Computed values

[TASK] interstitial H near the interface of SiO2 on Si0.75Ge0.25(110) strained to Si, z = 1.3 Å into a-SiO2 (z = 0 at interface 1), nearest bonded atoms 1 O at q = +1 and 1 Si at q = -1 (remark: one site in one model; its rebonding leaves an atom further out short of a bond; the same calculation in HSE06 missed its lab check): Fermi level position above the Si0.75Ge0.25 VBM where the stable charge state changes between +1 and -1 = 0.00 eV
[BEEF-vdW on rev-vdW-DF2 geometries] bare Cu(110), ordered monolayer of the carboxylic acid C11H5F17O2 (R-COOH → RCOO* + ½ H2, R = 1H,1H,2H,2H-perfluorodecyl), 3.72 molecules per nm², 2 per cell (remark: not checked against measurements): work function of the bare surface = 4.65 eV
[r2SCAN ΔSCF on r2SCAN+rVV10 geometries] amorphous Si3N4 surface with 4.3 NH2 and 4.3 NH groups per nm², Si atom (in a molecule with no bond to the surface; bonded to 2 N and 2 C) of intact adsorbed SiMe2(NMe2)2, areal coverage of 0.86 per square nanometer (remark: not checked against measurements; one small patch, and a learned potential made the glass; the surface is metastable, as it has a lower form): Si 2p3/2 XPS peak shift in binding energy, referenced to the Si site bonded to 2 N and 2 C in SiMe2(NMe2)2 gas = -0.57 eV, initial-state part of the Si 2p3/2 shift (relative to Si bonded to 2 N and 2 C in gaseous SiMe2(NMe2)2) = 0.26 eV, final-state (screening) part of the Si 2p3/2 shift (relative to Si bonded to 2 N and 2 C in gaseous SiMe2(NMe2)2) = -0.83 eV
[DD-PBE0 on HSE06 geometries] wurtzite aluminium nitride (P6_3mc), vacancy-Ga pair (V_N–Ga_Al), charge 0, spin 1/2, about C1 symmetry, nucleus: Ga with 3 N at 1.97 to 2.00 Å, part of the defect and with the most spin (remark: the isotropic part lacks core polarization): A_iso(⁶⁹Ga) = 1967 MHz, anisotropic part (A∥ − a_iso)/2 of the ⁶⁹Ga hyperfine interaction = 55.7 MHz
[r2SCAN on r2SCAN+rVV10 geometries] freestanding Hf0.5Zr0.5O2 membrane with (001) faces and 6 cation layers, derived from the antipolar orthorhombic Pbca polymorph, bare slab with cations ordered in alternating Hf and Zr planes, Miller indices for a 10.0 × 5.2 × 5.1 Å cell (remark: not checked against measurements; it may have no barrier to the lower form; only metastable): surface energy γ (mean of both faces) = 1.9 J/m², relative energy with the bulk monoclinic (P21/c) phase set to zero = 554.5 meV per cation, absolute difference in E_vac between the top and bottom surfaces = 0.00 eV
[PBE0-D3(BJ)/SMD//B3LYP-D4] aqueous Si-N bond scission in Si(OSiH3)2(NH2)-NHSiH3, a silicon oxynitride cluster, by HF in the presence of HCl, 3 more waters included explicitly, 1 mol dm⁻³ etchant with its components already associated, proceeds associatively (remark: this method missed its lab check): ΔG_RC relative to isolated reactants (T = 25 °C) = -18.6 kJ mol⁻¹, ΔG‡(TS1) vs. separated reactants (Si–F formation + H transfer, 25 °C) = -0.9 kJ mol⁻¹, ΔG(INT1, adduct) at 25 °C relative to separated reactants = -34.2 kJ mol⁻¹, ΔG(separated reactants → TS2) at 25 °C (H transfer) = -37.9 kJ mol⁻¹, G_rel of intermediate 2 (adduct, 25 °C, reference: reactants at infinite separation) = -48.5 kJ mol⁻¹, Gibbs energy ΔG of transition state 3 (silicon–oxygen bond formation) at 25 °C with respect to the reactants at infinite separation = -31.4 kJ mol⁻¹
[PBE0-D3(BJ)//ωB97X-D3(BJ)] gaseous CoCp(C2Me2), name: (2-butyne)(cyclopentadienyl)cobalt (remark: not checked against measurements): vertical detachment energy (VDE) of the anion = 0.69 eV
[DD-PBE0 on HSE06 geometries] cassiterite (stannic oxide), Al-Al pair (Al_Sn–Al_Sn), charge -1, spin 1/2, about Cs symmetry, nucleus: O with 2 Al at 2.11 to 2.16 Å and 1 Sn at 2.21 Å, with the most spin: ¹⁷O isotropic hyperfine coupling constant = -52.9 MHz, axial component of the ¹⁷O hyperfine tensor, (A∥ − A_iso)/2 = -132 MHz, C_Q(¹⁷O) = -13.7 MHz, atomic spin population (Voronoi partitioning) = 0.907 electrons